{"formula": "C₂₀H₁₄N₄", "sg": "P-1", "case": "3 GPa", "xc": "rVV10", "calculated smallest valence-to-conduction band gap at the same k-point [eV]": 1.827}